DFT results

Ir3Ca2Si [R-3m] | HSE06 | ΔH_f: -0.7 eV/atom
ordered Ga0.25In0.75N [R-3m] | PBEsol | ΔH_f: 0.1 eV/atom
Zr6Ge2Al [P-62m] | r²SCAN | ΔH_f: -0.6 eV/atom
AlTaTiN [P-6m2] | LDA | ΔH_f: -1.2 eV/atom